DFT results

With r²SCAN+rVV10, we obtain for a top Al atom (originally bonded to 5 F) carrying 1 TMEDA (TMEDA = tetramethylethylenediamine) on α-AlF3(11-20) (1.39 nm² cell) a Bader atomic charge of Al of 2.63 e, a total net charge on the ligands (Bader) of 0.12 e, an Al atom outward displacement of 0.24 angstrom, a shortest Al–surface bond length of 1.80 angstrom and a number of remaining Al–surface bonds of 4.